Simulation summary

Within PET-MAD-S 1.6+D3(BJ) (machine-learned potential), orthorhombic BrClI2K2Mg (Immm, #71) is found to have a volume of 32.8 Å3/atom.

Within rVV10, monoclinic Br6CaTh (C2/m, #12) is found to have a volume of 35.4 Å3/atom.

InGa2As2Sb (P3m1) was studied in SCAN, where its volume equals 26.6 Å3/atom.

Within DFT (PBEsol), rhombohedral Ge4Si3Sn (R3m, #160) is found to have a volume of 23.0 Å3/atom.

monoclinic AgHg2InS3Se (Cm, #8) was studied in DFT (r2SCAN), where its volume equals 26.2 Å3/atom.

Within Tersoff (force field), hexagonal GeSi (P-6m2, #187) (at p = 1.5 GPa) is found to have a volume of 20.9 Å3/atom.

Ti2Ru4AgAl3 (P4mm) was studied in r2SCAN+rVV10, where its volume equals 14.2 Å3/atom.

orthorhombic MoNi5 (Cmmm, #65) (at p = 4 GPa) was studied in r2SCAN+SOC, where its volume equals 11.0 Å3/atom.

Within r2SCAN+SOC, triclinic Au2HPS4 (P1, #1) is found to have a volume of 24.0 Å3/atom.

Within PET-OMat-S (machine-learned potential), tetragonal GeNb2Sb2Si (P-4m2, #115) is found to have a volume of 19.0 Å3/atom.

Mg3Zn2Te5 (I-4m2) (+2.25% uniaxial strain along [001]) was studied in DFT (r2SCAN), where its volume equals 31.8 Å3/atom.

TaAu (Cmme) (at 20 GPa) was studied in DFT (PBEsol), where its volume equals 15.9 Å3/atom.

Within rev-vdW-DF2, monoclinic Ag2S2SeSiTeZn (Cm, #8) is found to have a volume of 24.2 Å3/atom.

Within rev-vdW-DF2, triclinic AuI7PbSn (P1, #1) is found to have a volume of 39.7 Å3/atom.

Within hybrid DFT (HSE06), orthorhombic GeNa2SnTe4 (Fmm2, #42) is found to have a volume of 37.4 Å3/atom.

orthorhombic Ag2GeS2Se2Zn (Fmm2, #42) was studied in DFT (PBEsol), where its volume equals 22.5 Å3/atom.